Calculations on SrNiGe₂ [Cmcm, no. 63] with GGA-PBEsol yield a calculated E_gap of 0.00 eV.

With B1WC, we obtain for Sn₂ZnO₂Cl₂ [C2/m, no. 12] a calculated E_gap of 3.04 eV.

Calculations on Ba2Ca2Zn2AsPBi2 [Cm] (at 3 GPa) with HSE yield a calculated E_gap of 0.68 eV.

With HSE, we obtain for In₃BN₄ [Imm2, no. 44] a calculated E_gap of 0.94 eV.

With GAM, we obtain for MgNi2O5 [Cmcm] (no spin) a calculated E_gap of 0.00 eV.

With r²SCAN, we obtain for Zn₆S₄SeTe [P3m1, no. 156] a calculated E_gap of 0.74 eV.

Calculations on Hf2NbVO8F2 [Cm] (at 2 GPa) with r²SCAN yield a calculated E_gap of 3.44 eV.

Calculations on ordered Ga₀.₂Al₀.₈N [I4/m, no. 87] with DD-r2SCANH yield a calculated E_gap of 5.51 eV.